Simulation summary

With r2SCAN+rVV10, we obtain for the ligand transfer O* + COCl2 → O-COCl* + Cl*, which hands Cl to a top Hf atom (originally bonded to 5 O) on adsorbate-free amorphous HfO2 (surface area of 1.19 nm² per cell) (remark: one patch of a glass that a learned potential made) an interatomic Cl-Hf distance in the activated complex (bond made by the reaction) of 2.71 Å, an interatomic C-O distance in the activated complex (bond made by the reaction) of 2.21 Å, a r(C-Cl) at the TS, bond broken of 1.93 Å and a lower bound on the imaginary frequency of the transition state of 177 cm^-1.

Calculations on the gas-phase reaction SeMeF → SeMe + F with a collision-limit estimate on CCSD(T)//PBE0-D3(BJ) (remark: not checked against measurements) yield an upper bound on log10(k∞/s⁻¹) at 200 °C of -20.0, an upper bound on log10(k∞/s⁻¹) at 300 °C of -13.7 and an upper bound on log10(k∞/s⁻¹) at 400 °C of -9.2.

Calculations on an O atom (neighbours Ga at 1.94 Å (which has 6 O), In at 2.16 Å (6 O), In at 2.26 Å (6 O), In at 2.55 Å (6 O)) in amorphous In-Ga-Zn-O (In:Ga:Zn = 4:1:1) (defect-free, melt-quenched sample 4, broadened by 1 eV, energy scale aligned to the experimental peak of ZnO) with r2SCAN with half a core hole (remark: not checked against measurements; a learned potential made the glass) yield a peak absorption cross section at the oxygen K edge (1st peak out of 2) of 0.92 Mb and a cross section at the 2nd of 2 maxima in the O K-edge NEXAFS of 0.98 Mb.

With LAK on r2SCAN geometries, we obtain for a Zn atom (bonded to 5 O at 1.96 to 2.36 Å) in amorphous InGaZnO4 (cooled at 3 K/ps) (defect-free, quenched sample 5) (remark: such values missed their lab check; a learned potential made the glass) a ⁶⁷Zn quadrupole coupling constant (C_Q) of 27.8 MHz.

Calculations on the first transition state in the aqueous cleavage of the Si-Si bond of SiF-Si at a corner of a ten-atom cage cut from silicon and capped with H, as on a (111) face (a cluster model of silicon) by OH⁻ (3 further explicit waters, etchant at 1 mol/L, associative path; at this point: Si-O forms) with ωB97M-V/SMD//B3LYP-D4 yield a Wiberg bond index of the Si–Si bond to the leaving group of 0.96, an intrinsic atomic orbital partial charge on the central silicon atom of 0.61 e, an IAO charge q(Si) of the leaving atom of 0.21 e and a Wiberg bond index (WBI) for the incipient Si–O bond of 0.06.

With r2SCAN + defect scattering theory, we obtain for zirconium trialuminide (I4/mmm, no. 139) (ZrAl3 prototype, tI16) (remark: not checked against measurements; this defect holds the excess only above a site fraction of about 1e-12 at 400 °C) a residual resistivity per at.% of excess Zr, dilute limit, Zr antisites on the 4e Al site of 27.7 micro-ohm cm.

With r2SCAN+rVV10, we obtain for a single N atom interacting with a perfect free-standing monolayer of 1H-MoS2 (at the top of the permeation barrier) (remark: bonds of the sheet break open) an energy cost of deforming the sheet of 2.24 eV and a total m_spin of 1 Bohr magnetons.

With ωB97M-V//r2SCAN+rVV10, we obtain for the reaction CoCp(CO)2 → Co(C5H5)(CO)* + CO (CoCp(CO)2 = dicarbonyl(cyclopentadienyl)cobalt) on a-SiO2 with an OH site density of 4.1 sites/nm² (A = 1.45 nm² per cell) (remark: not checked against measurements; one patch of a glass that a learned potential made; the slab has a lower form) a reaction energy from the separated reactants to the adsorbed products of 0.71 eV, a reaction energy between isolated reactants and isolated products of 0.89 eV and a by-product desorption energy of 0.18 eV.

Calculations on the reaction MeCpH* → (MeCp)* + H* on Sc/Si-terminated ScSi(010) (axes c < a < b) (MeCpH: 1-methylcyclopentadiene) with r2SCAN+rVV10//rev-vdW-DF2 (remark: not checked against measurements) yield a ΔE of reaction with adsorbates at infinite separation of -1.17 eV.

With transition-state theory on ωB97M-V//r2SCAN+rVV10, we obtain for dicarbonyl(methylcyclopentadienyl)(nitrosyl)molybdenum adsorbed on amorphous Si3N4 with surface densities of 4.3 NH2 and 4.3 NH per nm² (10 Pa gas pressure, 1.16 nm² cell) (remark: not checked against measurements; one patch of a glass that a learned potential made; the slab has a lower form) a lg θ_eq for molecular adsorption at 250 °C, with no reactions considered of -5.6.

Calculations on the reaction CH2CNC* → CHCNC* + H* on Ru(10-15) with harmonic transition-state theory on RPBE//rev-vdW-DF2 yield a log10(k_1/s⁻¹), forward step, T = 200 °C of 3.8, a log10(k_1/s⁻¹), forward step, T = 300 °C of 5.5, a log10(k_1/s⁻¹), forward step, T = 400 °C of 6.7 and a common logarithm of the rate constant of the back reaction in s⁻¹ per site, at 300 °C and unit coverages of 6.8.

Calculations on interstitial As in rutile SnO2 (P42/mnm) (in the lowest form on its migration path) with DFT (PBEsol) (remark: depends on the cell's size; a rival form or path lies close; not checked against measurements) yield a minimum principal component of the elastic dipole tensor, charge state +3, Fermi level at the valence band maximum (positive for expansion) of 14.3 eV, an elastic dipole tensor, middle principal component, q = +3, E_F at VBM, positive if the defect expands the lattice of 15.8 eV and a most positive principal value of the elastic dipole tensor for charge state +3, Fermi level pinned at the VBM (positive for an expansive defect) of 25.7 eV.

With PBEsol + non-self-consistent spin-orbit coupling on rescaled r2SCAN geometries, we obtain for a free-standing 3.11 nm thick (111) film of iridium (Fm-3m, no. 225) (number of atomic layers: 14, T: 300 K, transport axis: [1-21]) (remark: not checked against measurements) a ballistic conductance per unit width of 65.4 G₀/nm, a ballistic electrical conductance divided by cross-section area of 1.64 ×10¹⁵ S/m², a bulk-normalized ballistic conductance per area of 0.852 and a conductivity ratio σ/σ_bulk assuming equal, constant relaxation times of 0.711.

With HSE06 on r2SCAN+rVV10 geometries, we obtain for non-polar Pbcn-phase HfO2:Sn (6.25% cation-site substitution) with uncompensated vacancies on 1.56% of the O sites (zero pressure, one Hf30Sn2O63 SQS) (remark: not checked against measurements) a shift of the highest occupied level from its position in the polar Pca2_1 phase, using anion alignment of -0.29 eV and a lowest unoccupied level relative to that of the polar Pca21 phase, aligned at the anions of 0.24 eV.

With r2SCAN ΔSCF on r2SCAN+rVV10 geometries, we obtain for a C atom (in C5H5Ru; bonded to H, 2 C and Ru; one of 5 alike) of the adsorbed product of the step RuCp2 → Ru(C5H5)* + C5H5* on bare W(110) surface (adsorbed at an areal density of 0.88/nm²) (remark: its lab check passed, but had no case like this; the product may have lower forms) a C 1s BE (vs. E_F, one-point calibration to experiment) of 284.31 eV.

With HSE06-D3(BJ)//r2SCAN+rVV10 with a ωB97M-V cluster correction, we obtain for the etch step (*Ge)2GeF2 + HCl(g) → (*Ge)GeClF2 + *GeH (HCl breaking the Ge-Ge back bond; once the site has reacted with 1 HF) on Ge(100)-2×1 with the dangling bond of every dimer atom saturated by one H (simulation cell of 1.28 nm²) (remark: r2SCAN+rVV10 missed its lab check on barriers) an E(TS) − E(adsorbed reactants) of 2.20 eV, a relative TS energy (separated reactants = 0) of 1.92 eV and a backward activation energy E_a,b of 2.13 eV.